First-principles data

| Compound | Space group | Theory | Remark | ΔH_mix relative to NbNi₂Si₂ (I4/mmm) and NbCo₂Si₂ (I4/mmm) [meV atom⁻¹] |
|---|---|---|---|---|
| NbCoNiSi₂ | F222 | rMS-RPBEl | doubtful | 11.46 |